First-principles data

We ran DFT (LDA) on the (10-10) surface of CaZnGe in P-62m (17.9 Å film) and found that its vacuum work function is 2.82 eV. When Hf2TiN2 in C2/m is calculated with PET-MAD-S 1.6 (machine-learned potential), the E_f is -1.61 eV per atom. We ran PBEsol+DMFT on the (100) surface of BaRhGe3 in I4mm (4.5 Å film) and found that its maximum long-time d-shell magnetic moment in the paramagnetic phase is 0.073 μ_B, its maximum instantaneous local moment of a d shell is 1.163 μ_B and its m*/m_band is 1.040. We ran r²SCAN+D3(BJ)-ATM on Ru substituting for Cu in L12 PdCu3 in Pm-3m (1 in 24) (remark: doubtful) and found that its net spin magnetic moment per cell is 2.622 μ_B. We ran r²SCAN+D3(BJ) on Na substituting for Mo in 2H-MoS2 in P63/mmc (1 in 18) and found that its a-axis lattice constant is 3.199 Å, its lattice parameter c is 12.23 Å, its average distance from the dopant site to its 6 nearest neighbors is 2.574 Å and its atomic volume change ΔΩ/Ω_0 is 1.006 %. When a neutral I-on-Br antisite defect (I_Br) (site 1 of 2) in PtBr2I2 in P-1 (30-atom cell) is calculated with r²SCAN+D3(BJ), the average outward displacement of the defect's nearest neighbors is 0.032 Å and the largest atomic shift in the host crystal is 0.081 Å. When the (110) surface of Ba2AuSb in Fm-3m (8.6 Å film) is calculated with hybrid DFT (HSE06), the nearest-neighbor distance averaged over all atoms is 3.489 Å, the separation of the film's two opposite outermost atomic planes is 5.840 Å and the minimum nearest-neighbour distance is 3.429 Å. When HfTiCr6C4N4 in P-1 is calculated with DFT (r2SCAN), the average distance d_avg from Ti to the 6 nearest atoms is 2.123 Å. We ran DFT (r2SCAN) on Au8In2SnPbSb4 in Cmmm and found that its average distance d_avg from Pb to the 6 nearest atoms is 2.927 Å. We ran PBEsol+DMFT on MnCuZn2 in Pmmm (remark: doubtful: the cells may differ in a second way, such as a distortion that only some of them made, so their differences needn't come from the stated change) and found that its maximum long-time d-shell magnetic moment in the paramagnetic phase is 2.713 μ_B and its maximum instantaneous local moment of a d shell is 3.053 μ_B. We ran DFT (PBEsol) on Ca2Ag2Al3Ga3 in C2 and found that its volume per atom is 19.7 Å3/atom. We ran hybrid DFT (HSE06) on Nb6Mo5Ru(001) surface in Immm (20.3 Å film) and found that its vacuum work function is 4.57 eV. We ran DFT (r2SCAN) on SrPt2InSb(010) surface in P2_1/m (9.0 Å film) (remark: doubtful: the cells may differ in a second way, such as a distortion that only some of them made, so their differences needn't come from the stated change) and found that its E_surf is 0.80 J/m2. When TiVS3(100) surface in P2_1/m (11.4 Å film) is calculated with PBEsol+DMFT, the maximum long-time d-shell magnetic moment in the paramagnetic phase is 1.279 μ_B, the maximum instantaneous local moment of a d shell is 2.092 μ_B and the m*/m_band is 2.352. We ran DFT (r2SCAN) on In2MnTeO8(100) surface in Cmmm (9.9 Å film) and found that its maximum site-projected spin moment is 2.656 μ_B. We ran r²SCAN+D3(BJ) on Ti5In6(001) surface in Immm (19.8 Å film) and found that its density of electronic states g(E) within roughly 0.2 eV on either side of the Fermi level is 0.846 states/eV per atom.